DFT results

Compound & Space group & Functional & Incompressibility [GPa] \\
\hline
tetragonal Sc$_4$TiAl$_5$ & P4/mmm & r2SCAN meta-GGA & 86 \\
tetragonal Hf$_2$GeSb$_3$ & P$\bar{4}$m2 & r2SCAN meta-GGA & 100 \\
monoclinic Y$_5$CS$_5$ & C2/m & r2SCAN meta-GGA & 85 \\
orthorhombic NaV$_2$O$_5$ & Pmn2$_1$ & r2SCAN+U & 57 \\
tetragonal Zr$_3$Ru$_2$Rh & P4/mmm & r2SCAN meta-GGA & 187 \\
cubic V$_6$CoRu & Pm$\bar{3}$ & r2SCAN meta-GGA & 233 \\
monoclinic Sr$_3$Ag$_2$As$_4$ & C2/m & r2SCAN+rVV10 & 52 \\
tetragonal CoRuGa$_2$ & P4/mmm & r2SCAN meta-GGA & 194 \\
tetragonal Ta$_4$WRh & P4/mmm & r2SCAN meta-GGA & 240 \\
tetragonal SrSn$_3$Te$_4$ & P4/mmm & r2SCAN+rVV10 & 41 \\
monoclinic Mg$_3$RhGa$_3$ & C2/m & r2SCAN meta-GGA & 61 \\
Ta3InC & Cmcm & r2SCAN meta-GGA & 194 \\
SrPtSb2 & P21/m & r2SCAN+rVV10 & 71 \\
hexagonal HoNiAl & P$\bar{6}$2m & r2SCAN meta-GGA & 103 \\
LaY2Ga4 & Immm & r2SCAN meta-GGA & 72 \\
monoclinic V$_9$O$_{22}$ & P2$_1$/m & r2SCAN+U & 74 \\
orthorhombic Mg$_8$RuAu$_2$ & Immm & r2SCAN meta-GGA & 68 \\
LiPdAl2 & Fm-3m & r2SCAN meta-GGA & 115 \\
trigonal Ba$_3$ScNb$_2$O$_9$ & P$\bar{3}$m1 & r2SCAN meta-GGA & 166 \\
tetragonal La$_2$Rh$_4$ZnGe$_3$ & P$\bar{4}$m2 & r2SCAN meta-GGA & 137 \\
rhombohedral MgAg$_4$Al$_2$ & R$\bar{3}$m & r2SCAN meta-GGA & 76 \\
monoclinic Ca$_2$AgSi$_2$ & C2/m & r2SCAN meta-GGA & 59 \\
Ca3As2 & P-3m1 & r2SCAN+rVV10 & 40 \\
monoclinic Zr$_3$CN$_2$ & C2/c & r2SCAN meta-GGA & 251 \\
tetragonal Rb$_2$AgLuF$_6$ & I4/m & r2SCAN meta-GGA & 45 \\
monoclinic Cs$_2$(H$_3$PO$_4$)(SeO$_4$) & P2$_1$/c & r2SCAN meta-GGA & 20 \\
orthorhombic IrPtSi$_2$ & Pmc2$_1$ & r2SCAN meta-GGA & 213 \\
monoclinic HfTi$_3$Bi & C2/m & r2SCAN meta-GGA & 98 \\
Cs2AgF4 & Cmce & r2SCAN meta-GGA & 31 \\
tetragonal Pt$_6$SnBi & P4/mmm & r2SCAN meta-GGA & 196 \\
hexagonal ScZrCu$_4$Ga$_2$ & P$\bar{6}$m2 & r2SCAN meta-GGA & 126 \\
C12H8FeN10 & C2/m & r2SCAN+rVV10 & 21 \\